First-principles data

[rev-vdW-DF2] Co/Si-terminated CoSi(100) with O in a subsurface interstitial position, the most weakly bound atom of an adsorbed layer of 5.1 O atoms/nm² (4 per cell), with the others left on the surface, most stable site up to 2.15 Å deep: z(O) − z(top atoms of clean surface) = -0.47 Å, closest oxygen–silicon contact distance = 1.77 Å, closest oxygen–cobalt contact distance = 1.91 Å, nearest-neighbor O–O distance between this atom and the rest of the layer = 2.30 Å, atoms-in-molecules (AIM) charge of oxygen = -1.46 e
[rev-vdW-DF2] the transition state for diffusion of O into the Ru(0001) surface, the most weakly bound atom of an adsorbed layer of 15.7 O atoms/nm² (9 per cell), with the others left on the surface, between its most stable site up to 2.15 Å deep and that 2.15 to 4.3 Å deep: z(O) − z(top atoms of clean surface) = -2.02 Å, closest oxygen–ruthenium contact distance = 1.87 Å, nearest-neighbor O–O distance between this atom and the rest of the layer = 3.81 Å, atoms-in-molecules (AIM) charge of oxygen = -0.93 e